{"formula": "wurtzite Si₀.₅Ge₀.₅", "sg": "P6₃mc, hexagonal", "case": "P = 2 GPa", "xc": "r²SCAN", "lowest optical phonon frequency at Γ (imaginary shown as negative) [cm⁻¹]": 74.91}
{"formula": "CuAg₇P₄", "sg": "P4̄3m, cubic", "xc": "r²SCAN", "D_calc [g/cm3]": 7.277, "mean distance to the closest neighbouring atom [angstrom]": 2.549, "cell length a [angstrom]": 5.991, "average bond length from Cu to its 4 closest atoms [angstrom]": 2.452, "average bond length from Ag to its 4 closest atoms [angstrom]": 2.618}
{"formula": "Cu3Al", "sg": "I4/mmm", "xc": "AM05", "electronic DOS in a window of about ±0.2 eV centered on the Fermi energy [states/eV per atom]": 0.309, "⟨vF⟩ [10⁵ m/s]": 9.714}
{"formula": "Li₃AgI₄", "sg": "I4̄2m, tetragonal", "xc": "HSE", "theoretical smallest direct gap [eV]": 4.466}
{"formula": "K₂MgI₄", "sg": "I4/mmm, tetragonal", "xc": "TASK", "hole effective mass (harmonic mean over directions) [m₀]": 1.459}
{"formula": "ordered Mg₀.₅Zn₀.₅Se", "sg": "P4̄m2, tetragonal", "xc": "GGA-PBEsol", "remark": "without LO-TO splitting", "top zone-centre optical mode [cm⁻¹]": 303}
{"formula": "Pt₅InGe", "sg": "P4/mmm, tetragonal", "xc": "SCAN", "remark": "doubtful: it includes the strain energy of another functional's geometry", "formation energy [eV atom⁻¹]": -0.50}
{"formula": "ZnSiPSb", "sg": "Cc, monoclinic", "case": "(001)-plane biaxial strain: +1.5%, cell clamped out of plane", "xc": "r²SCAN", "remark": "doubtful", "ε∞ (isotropic average)": 12.40, "long-wavelength refractive index n∞ averaged over polarisation directions": 3.521}